Calculated properties

## amorphous In-Ga-Zn oxide (In:Ga:Zn = 1:3:6), Ga atom (with a share of the trapped electrons; neighbours O at 1.85, 1.95, 1.95 and 2.12 Å; nearest metal In at 2.74 Å; 1.94 Å from the defect) at an O vacancy with one H 2.4 Å away (charge -1; as H on metal; the missing O was bonded to 2 In, 1 Ga and 1 Zn; the metals nearest to the vacant site are In at 1.7 Å, Ga at 1.9 Å, Zn at 2.3 Å, In at 2.6 Å and Zn at 3.4 Å)
HSE06 ΔSCF on r2SCAN geometries results
remark: not checked against measurements; a learned potential made the glass; it may ionize in a larger cell; metals trap two of the electrons, and in HSE06 such forms are almost never as stable as charge +1; without the cell's charged background, about 0.2 eV higher per unit of positive charge
Ga 2p binding energy relative to the average for gallium in the defect-free film: -0.84 eV

## wurtzite GaN (P63mc), Sc on Ga's site next to a vacancy of Ga, charge -3, atom: Ga with 4 N at 1.84 to 2.00 Å, 3.1 Å from the defect
PBEsol ΔSCF on r2SCAN geometries results
remark: such values missed their lab check, which had only other elements
binding-energy shift of the Ga 2p photoemission peak from its position in the defect-free material: -1.35 eV

## pseudomorphic Al0.25Ga0.75N on GaN(0001), Ga atom (bonded to 3 N at 1.96 to 2.00 Å; 1.9 Å from the defect's centre; 6.1 Å into the Al0.25Ga0.75N from the interface at the N face (000-1) of GaN) at an N vacancy (charge 0; spin moment 1 μB; 6.1 Å into the Al0.25Ga0.75N from the interface at the Ga face (0001) of GaN) in a stack
HSE06 ΔSCF results
remark: atoms' shifts narrowly missed their lab check; one small model of the interface; the alloy is an ordered stand-in; the mean of any spin-split line
E<sub>B</sub>(Ga 2p, with defect) − E<sub>B</sub>(Ga 2p, same atom without defect): -0.30 eV

## amorphous In-Ga-Zn oxide (In:Ga:Zn = 1:1:4), Ga atom (neighbours O at 1.83, 1.84 and 1.86 Å; H at 1.65 Å; nearest metal Zn at 3.08 Å; 1.65 Å from the defect) at an O vacancy holding one H (charge +1; as H on metal; the missing O was bonded to 1 Ga and 2 Zn; nearest metals Ga at 1.8 Å, Zn at 2.1 Å, Zn at 2.8 Å, Zn at 3.2 Å and Zn at 3.3 Å)
HSE06 ΔSCF on r2SCAN geometries results
remark: not checked against measurements; a learned potential made the glass; without the cell's charged background, about 0.2 eV higher per unit of positive charge
Ga 2p binding energy relative to the average for gallium in the defect-free film: 0.65 eV

## amorphous Ga-Zn-O with Ga:Zn = 2:1, Ga atom (with a share of the trapped electrons; neighbours O at 1.85, 2.00 and 2.00 Å; nearest metal Ga at 2.47 Å; 1.76 Å from the defect) at an O vacancy with one H 3.5 Å away (charge -1; as H on metal; the missing O was bonded to 2 Ga and 1 Zn; the metals nearest to the vacant site are Ga at 1.3 Å, Ga at 1.8 Å, Zn at 2.1 Å, Ga at 3.2 Å and Ga at 3.5 Å)
HSE06 ΔSCF on r2SCAN geometries results
remark: not checked against measurements; a learned potential made the glass; metals trap two of the electrons; without the cell's charged background, about 0.2 eV higher per unit of positive charge
Ga 2p binding energy relative to the average for gallium in the defect-free film: -0.44 eV

## amorphous phase of In-Ga-Zn-O with 10:1:1 cation stoichiometry, metal with a share of the trapped electrons at an O vacancy holding one H (charge -1; with two electrons trapped on metals)
LAK ΔSCF on r2SCAN geometries results
remark: not checked against measurements; a learned potential made the glass; without the cell's charged background, about 0.2 eV higher per unit of positive charge; most sites may ionize in a larger cell; some sites aren't minima in HSE06; some sites include a lasting rearrangement of the glass; most sites are probably less stable than at charge +1
average Ga 2p binding energy shift for 7 sites occupied by Ga, with respect to the Ga average in the defect-free film: -0.43 eV
ΔE<sub>B</sub>(Ga 2p) relative to the Ga average in the defect-free film (minimum of 7 Ga sites): -0.73 eV
ΔBE(Ga 2p) relative to the Ga mean in the defect-free film (max of 7 Ga sites): 0.03 eV
average In 3d binding energy shift for 33 sites occupied by In, with respect to the In average in the defect-free film: -0.36 eV
ΔE<sub>B</sub>(In 3d) relative to the In average in the defect-free film (minimum of 33 In sites): -1.10 eV
ΔBE(In 3d) relative to the In mean in the defect-free film (max of 33 In sites): 0.07 eV

## amorphous Ga-Zn-O with Ga:Zn = 1:1, Ga atom (with a share of the trapped electrons; neighbours O at 1.88, 1.91 and 2.00 Å; nearest metal Zn at 2.38 Å; 1.34 Å from the defect) at an O vacancy with one H 4.0 Å away (charge -1; as H on metal; the missing O was bonded to 2 Ga and 2 Zn; the metals nearest to the vacant site are Ga at 1.3 Å, Zn at 1.8 Å, Zn at 2.1 Å, Zn at 3.2 Å and Zn at 3.4 Å)
HSE06 ΔSCF on r2SCAN geometries results
remark: not checked against measurements; a learned potential made the glass; metals trap two of the electrons; without the cell's charged background, about 0.2 eV higher per unit of positive charge
Ga 2p binding energy relative to the average for gallium in the defect-free film: -1.04 eV

## amorphous Ga-Zn-O with Ga:Zn = 1:5, Ga atom (neighbours O at 1.82, 1.84, 1.84 and 1.85 Å; nearest metal Zn at 3.05 Å), defect-free, quenched sample 3
HSE06 ΔSCF on r2SCAN geometries results
remark: not checked against measurements; a learned potential made the glass
Ga 2p binding energy relative to the average for gallium in the defect-free film: 0.21 eV

## ZB gallium monoarsenide, substitutional Cd impurity at the Ga site, charge -1, atom: Ga with 4 As at 2.41 to 2.47 Å, 4.0 Å from the defect
PBEsol ΔSCF on r2SCAN geometries results
remark: such values missed their lab check, which had only other elements; one k-point can split like atoms by about 0.3 eV
binding-energy shift of the Ga 2p photoemission peak from its position in the defect-free material: -0.26 eV

## amorphous In-Ga-Zn oxide (In:Ga:Zn = 2:3:1), Ga atom (neighbours O at 1.76, 1.76 and 1.79 Å; nearest metal Zn at 2.90 Å; 2.37 Å from the defect) at an O vacancy (charge +2; the missing O was bonded to 2 In and 2 Ga; nearest metals Ga at 2.4 Å, In at 2.5 Å, Ga at 2.6 Å, In at 2.9 Å and In at 3.6 Å)
HSE06 ΔSCF on r2SCAN geometries results
remark: not checked against measurements; a learned potential made the glass; without the cell's charged background, about 0.2 eV higher per unit of positive charge
Ga 2p binding energy relative to the average for gallium in the defect-free film: 0.85 eV

## amorphous In-Ga-O with In:Ga = 1:1, Ga atom (with a share of the trapped electrons; neighbours O at 1.88, 1.95 and 1.99 Å; nearest metal Ga at 2.55 Å; 1.69 Å from the defect) at an O vacancy (charge 0; the missing O was bonded to 1 In and 2 Ga; nearest metals Ga at 1.5 Å, Ga at 1.7 Å, In at 2.3 Å, In at 3.5 Å and In at 3.6 Å)
HSE06 ΔSCF on r2SCAN geometries results
remark: not checked against measurements; a learned potential made the glass
Ga 2p binding energy relative to the average for gallium in the defect-free film: -0.50 eV

## a-InGaZnO<sub>4</sub> at a low density of 4.75 g/cm³, metal with a share of the trapped electrons at an O vacancy (charge 0)
LAK ΔSCF on r2SCAN geometries results
remark: not checked against measurements; a learned potential made the glass; some sites aren't minima in HSE06; some sites include a lasting rearrangement of the glass
average Ga 2p binding energy shift for 18 sites occupied by Ga, with respect to the Ga average in the defect-free film: -0.45 eV
ΔE<sub>B</sub>(Ga 2p) relative to the Ga average in the defect-free film (minimum of 18 Ga sites): -0.92 eV
ΔBE(Ga 2p) relative to the Ga mean in the defect-free film (max of 18 Ga sites): -0.03 eV
1-standard-deviation spread of the Ga 2p XPS chemical shift over the 18 sites at which that atom is gallium: 0.30 eV
average In 3d binding energy shift for 34 sites occupied by In, with respect to the In average in the defect-free film: -0.24 eV
ΔE<sub>B</sub>(In 3d) relative to the In average in the defect-free film (minimum of 34 In sites): -1.03 eV

## amorphous phase of In-Ga-Zn-O with 4:2:3 cation stoichiometry, Ga atom (with a share of the trapped electrons; neighbours O at 1.90, 1.94 and 1.99 Å; nearest metal Zn at 2.68 Å; 1.66 Å from the defect) at an O vacancy holding one H (charge -1; as H on metal; the missing O was bonded to 1 In, 1 Ga and 2 Zn; nearest metals Zn at 1.6 Å, Ga at 1.7 Å, Zn at 2.0 Å, In at 2.6 Å and Zn at 3.2 Å)
HSE06 ΔSCF on r2SCAN geometries results
remark: not checked against measurements; a learned potential made the glass; it may ionize in a larger cell; metals trap two of the electrons, and in HSE06 such forms are almost never as stable as charge +1; without the cell's charged background, about 0.2 eV higher per unit of positive charge
Ga 2p binding energy relative to the average for gallium in the defect-free film: -0.57 eV

## zinc-blende GaP (F-43m), Y on Ga's site, charge 0, atom: Ga with 4 P at 2.36 Å, 5.4 Å from the defect
HSE06 ΔSCF on r2SCAN geometries results
remark: such values missed their lab check, which had only other elements; one k-point can split like atoms by about 0.3 eV
binding-energy shift of the Ga 2p photoemission peak from its position in the defect-free material: 0.03 eV

## amorphous phase of In-Ga-Zn-O with 1:4:1 cation stoichiometry, metal with a share of the trapped electrons at interstitial H (charge -1; with two electrons trapped on metals)
r2SCAN ΔSCF results
remark: not checked against measurements; a learned potential made the glass; without the cell's charged background, about 0.2 eV higher per unit of positive charge; some sites may ionize in a larger cell; most sites include a lasting rearrangement of the glass; most sites are probably less stable than at charge +1
average Ga 2p binding energy shift for 17 sites occupied by Ga, with respect to the Ga average in the defect-free film: -0.53 eV
ΔE<sub>B</sub>(Ga 2p) relative to the Ga average in the defect-free film (minimum of 17 Ga sites): -1.13 eV
ΔBE(Ga 2p) relative to the Ga mean in the defect-free film (max of 17 Ga sites): 0.06 eV

## amorphous Al2O3 on β-Ga2O3(-201), Ga atom (bonded to 5 O at 1.83 to 2.17 Å; 3.6 Å from the defect's centre; 0.2 Å into the β-Ga2O3 from the interface) at interstitial H (charge +1; 0.5 Å into the amorphous Al2O3 from the interface) in a stack
r2SCAN ΔSCF on HSE06 geometries results
remark: atoms' shifts narrowly missed their lab check; one small model of the interface; the glass has partly ordered
E<sub>B</sub>(Ga 2p, with defect) − E<sub>B</sub>(Ga 2p, same atom without defect): 0.32 eV